SiGe (100) covered by Cu; r²SCAN with HSE06 band edges (remark: this method failed a lab check: a barrier's change between two nitrides or other such compounds on Si or Ge); n-type barrier height 0.668 eV; p-type barrier height 0.366 eV
2D heterostructure Mo$_{0.25}$W$_{0.75}$Se$_2$/WSi$_2$N$_4$; r²SCAN+rVV10 with HSE06 band edges (remark: this method failed a lab check: barrier for holes); valence band offset of WSi$_2$N$_4$ with respect to Mo$_{0.25}$W$_{0.75}$Se$_2$ -0.373 eV
NaNbO$_3$–BaSn$_{0.75}$Ti$_{0.25}$O$_3$ heterointerface, coherently strained to (001)-oriented KNbO$_3$; a dielectric-dependent hybrid + SOC (remark: this method failed a lab check: barrier for electrons); conduction band offset of BaSn$_{0.75}$Ti$_{0.25}$O$_3$ with respect to NaNbO$_3$ 1.01 eV
CuGaS$_2$ (110) (I$\bar{4}$2d) grown on CuAlS$_2$ (110) (I$\bar{4}$2d); r²SCAN+rVV10 with HSE06 band edges; valence band offset of CuGaS$_2$ with respect to CuAlS$_2$ 0.313 eV; conduction band offset of CuGaS$_2$ with respect to CuAlS$_2$ -0.639 eV
CdGeAs$_2$ (100) (I$\bar{4}$2d)/Ga$_2$O$_3$ (100) (C2/m); r²SCAN+rVV10; ideal work of separation 0.562 J/m2; smallest cross-interface atomic separation 1.93 Å; interfacial dipole energy 0.282 eV
Tl (10$\bar{1}$0) (P6$_3$/mmc)/Bi$_2$O$_2$Se (112) (I4/mmm); r²SCAN+rVV10 (remark: this method failed a lab check: work of separation); ideal work of separation 0.771 J/m2
Pbcn CaNb2O6(100) on Pca21 ZrO2(210); r²SCAN+rVV10; ideal work of separation 1.79 J/m2; smallest cross-interface atomic separation 2.15 Å; interfacial dipole energy -3.52 eV
R-3m KNdTe2(0001) on P2/c ScNbO4(010); r²SCAN+rVV10 with HSE06 band edges (remark: 4f levels left out); valence band offset of KNdTe$_2$ with respect to ScNbO$_4$ 4.70 eV; conduction band offset of KNdTe$_2$ with respect to ScNbO$_4$ 1.15 eV
L21 ScCu$_2$Al; DFT (r2SCAN); computed bandgap 0.00 eV
K$_3$Bi (10$\bar{1}$1) (P6$_3$/mmc)/Ga$_2$O$_3$ (100) (C2/m); r²SCAN+rVV10; ideal work of separation 0.631 J/m2; smallest cross-interface atomic separation 2.85 Å; interfacial dipole energy -2.07 eV
Fm-3m Au(111) on P-3m1 Ba5Ta4O15(0001); r²SCAN+rVV10 (remark: this method failed a lab check: work of separation); ideal work of separation 0.549 J/m2
Zr-Co compound Zr$_3$Co [No. 63]; DFT (r2SCAN); net magnetization 0.00 μB/atom